DFT results

transition state for B penetration into the W(100) surface, 1.2 boron atoms nm⁻², on the path linking the energetically preferred surface and subsurface (to 2.15 Å depth) positions
functional: rev-vdW-DF2
remark: the saddle leads to a state with a displaced host atom
maximum host-atom displacement: 1.24 Å
elastic strain energy stored in the host lattice: 1.79 eV